Within TASK, ErLiS2 in R-3m, rhombohedral is found to have a net magnetization of 0.75 μ_B/atom.

GdPtSi(1 1 0) surface in I4_1md, tetragonal (4.3-Å-thick slab) was studied in PBEsol+SOC, where its net magnetization equals 2.33 μ_B/atom.

Co4Cu6NiPdRu2 in Amm2, orthorhombic was studied in DFT-PBEsol, where its net magnetization equals 0.32 μ_B/atom.

Within DFT-HSE06, BaO6RuV(11-20) surface in P312, trigonal (5.1-Å-thick slab) (remark: not the ground state) is found to have a net magnetization of 0.11 μ_B/atom.

A sheet of HfTiV2Se8 in C2/m (1 layer) was studied in rVV10, where its net magnetization equals 0.19 μ_B/atom.

Within DFT-PBEsol, a film, in (10-10) orientation, of Ge2Mn3SiZr3 (thickness t ≈ 11 Å (ordered-cell indices), Ga substitution at the outermost Ge sites) is found to have a net magnetization of 0.73 μ_B/atom.

Within HSEsol, Co8W(0 0 1) surface in I4/mmm, tetragonal (3.5-Å-thick slab) is found to have a net magnetization of 1.74 μ_B/atom.

CrMo2N4Ru(10-10) surface in P-3m1, trigonal (7.3-Å-thick slab) was studied in DFT-PBEsol (remark: doubtful), where its net magnetization equals 0.10 μ_B/atom.

Within DFT-HSE06, Mn2Rh3Sb in P-3m1, trigonal is found to have a net magnetization of 1.68 μ_B/atom.

Within DFT-PBEsol, Co5Ni4Pt4(1 1 0) surface in I4/m, tetragonal (13.0-Å-thick slab) is found to have a net magnetization of 1.04 μ_B/atom.

Within DFT (LDA), CaFeGe2Mn(1 0 0) surface in I-4m2, tetragonal (7.7-Å-thick slab) is found to have a net magnetization of 0.73 μ_B/atom.

Within DFT-HSE06, Mn2Ga2Si in P-3m1 is found to have a net magnetization of 1.13 μ_B/atom.

Within DFT-r2SCAN, D019 trinickel aluminide(10-10) surface (8.7-Å-thick slab) is found to have a net magnetization of 0.24 μ_B/atom.

Within DFT-HSE06, EuCu2Ga2 in P4/nmm is found to have a net magnetization of 1.47 μ_B/atom.

The (010) surface of V2Se3 in Cm (20.6 Å film) was studied in BEEF-vdW, where its net magnetization equals 0.11 μ_B/atom.

When Pt3V (Pm-3m) is measured, the saturation moment per atom is 0.0253 μB (Cu3Au type, atomically ordered). Within DFT (LDA), Cu3Au-type Pt3V is found to have a net magnetization of 0.31 μ_B/atom.